Simulation summary

WC predicts that Sc₄InN₅(110) surface (space group I4/mmm) (9.0 Å thick film) (remark: doubtful: it includes the strain energy of another functional's geometry) has a surface energy of 1.29 J m⁻².
PET-OMat-S (machine-learned potential) gives Ga₄AlBi₅(100) surface (space group Imm2) (4.5 Å thick film) a surface energy of 0.28 J m⁻².